First-principles data

According to rev-vdW-DF2, CH(ads) on (Co,Si)-terminated CoSi(100) (Si precoverage = 12.8 atoms/nm²) (A = 1.17 nm²) has a minimum adsorbate–surface C–Si distance of 1.78 Å and an adsorbate C–H bond length of 1.09 Å.
According to rev-vdW-DF2, cyclo[C(CH2CH3)(SiH3)CHCHCHCH] adsorbed on Si-terminated NiSi2(111) has a minimum adsorbate–surface C–Si distance of 1.97 Å, a longest C–C bond in the adsorbed species of 1.58 Å, an adsorbate C–Si bond length of 1.93 Å and a d$_{max}$(Si-H) within the adsorbate of 1.50 Å.
According to optB88-vdW, C$_2$H$_4$ on clean C54-TiSi$_2$(001) (non-dissociative adsorption, θ = 0.64 nm⁻²) (remark: the thin slab distorts; the surface is metastable, as it has a lower form) has a shortest C-Si bond length between adsorbate and surface of 1.97 Å.
According to rev-vdW-DF2, CH$_3$CCHCCH$_2$ on the Co/Si-terminated (110) surface of CoSi$_2$ has a minimum adsorbate–surface C–Si distance of 1.83 Å, a minimum adsorbate–surface C–Co distance of 2.08 Å and a longest C–C bond in the adsorbed species of 1.51 Å.
At the rev-vdW-DF2 level, CH3CH2CH2C adsorbed on Si-terminated TiSi(210) (axes b < c < a) shows a minimum adsorbate–surface C–Si distance of 1.91 Å, a minimum adsorbate–surface C–Ti distance of 2.05 Å, a minimum adsorbate–surface H–Ti distance of 2.05 Å, a longest C–C bond in the adsorbed species of 1.54 Å and an adsorbate C–H bond length of 1.16 Å.
According to rev-vdW-DF2, the cyclo[C(CHCH$_3$)CHCHCHCH] ring adsorbed on Si-terminated IrSi(011) (b < a < c setting) has a minimum adsorbate–surface C–Si distance of 1.95 Å, a minimum adsorbate–surface C–Ir distance of 2.41 Å and a longest C–C bond in the adsorbed species of 1.52 Å.
At the rev-vdW-DF2 level, cyclo[CH2CH2CH2CH2CH] adsorbed on Si-terminated HfSi(210) (axes b < c < a) shows a minimum adsorbate–surface C–Si distance of 2.03 Å, a minimum adsorbate–surface C–Hf distance of 2.62 Å, a minimum adsorbate–surface H–Hf distance of 2.24 Å and a longest C–C bond in the adsorbed species of 1.56 Å.
According to rev-vdW-DF2, cyclo[CH2CH2CH2CHCH] adsorbed on Ni/Si-terminated NiSi(111) has a minimum adsorbate–surface C–Si distance of 1.92 Å and a longest C–C bond in the adsorbed species of 1.56 Å.
At the rev-vdW-DF2 level, the cyclo[CH$_2$CH$_2$CH$_2$CHCH] ring adsorbed on Si-terminated PtSi(011) (b < a < c setting) shows a minimum adsorbate–surface C–Si distance of 1.94 Å and a longest C–C bond in the adsorbed species of 1.59 Å.
According to rev-vdW-DF2, C$_2$H$_4$ adsorbed on the Si-terminated (10$\bar{1}$1) surface of hexagonal MoSi$_2$ has a minimum adsorbate–surface C–Si distance of 1.91 Å, an adsorbate C–H bond length of 1.10 Å and a length of the C–C bond in the adsorbed state of 1.54 Å.
According to rev-vdW-DF2, CHCHC adsorbate on TaSi$_2$(10$\bar{1}$2), Si-terminated (remark: the surface itself rearranges) has a minimum adsorbate–surface C–Si distance of 1.87 Å, a minimum adsorbate–surface C–Ta distance of 2.20 Å, a length of the C–C bond in the adsorbed state of 1.42 Å and an adsorbate C–H bond length of 1.10 Å.
According to rev-vdW-DF2, CH$_3$CHC adsorbed on CsCl-type RuSi(110) with Ru/Si termination has a minimum adsorbate–surface C–Si distance of 1.84 Å, a minimum adsorbate–surface C–Ru distance of 2.07 Å, a longest C–C bond in the adsorbed species of 1.51 Å and an adsorbate C–H bond length of 1.10 Å.
According to rev-vdW-DF2, CH$_2$OH adsorbate on NbSi$_2$(10$\bar{1}$2), Si-terminated has a minimum adsorbate–surface C–Si distance of 1.93 Å, a minimum adsorbate–surface O–Nb distance of 2.32 Å, an adsorbate C–H bond length of 1.10 Å, an adsorbate C–O bond length of 1.47 Å and an adsorbate O–H bond length of 0.98 Å.
At the rev-vdW-DF2 level, HCN adsorbed on Si-terminated ZrSi2(021) (axes c < a < b) shows a minimum adsorbate–surface C–Si distance of 1.86 Å, a minimum adsorbate–surface C–Zr distance of 2.44 Å, a minimum adsorbate–surface N–Si distance of 1.73 Å, a minimum adsorbate–surface N–Zr distance of 2.26 Å, an adsorbate C–H bond length of 1.10 Å and an adsorbate C–N bond length of 1.38 Å.
At the rev-vdW-DF2 level, C2H5 adsorbed on Si-terminated Mo3Si(110) shows a minimum adsorbate–surface C–Si distance of 1.93 Å, an adsorbate C–H bond length of 1.10 Å and a length of the C–C bond in the adsorbed state of 1.53 Å.
At the rev-vdW-DF2 level, CH2N(C)CHC adsorbed on Ni-terminated δ-Ni2Si(100) (axes b < a < c) shows a minimum adsorbate–surface C–Si distance of 1.82 Å, a minimum adsorbate–surface C–Ni distance of 1.86 Å, a length of the C–C bond in the adsorbed state of 1.40 Å, a d$_{max}$(C-H) within the adsorbate of 1.10 Å and a d$_{max}$(C-N) within the adsorbate of 1.44 Å.
According to rev-vdW-DF2, CH$_2$CHCH$_2$ on Si-terminated RhSi(011) in the MnP structure, indexed with b < a < c has a minimum adsorbate–surface C–Si distance of 2.06 Å, an adsorbate C–H bond length of 1.10 Å and a length of the C–C bond in the adsorbed state of 1.43 Å.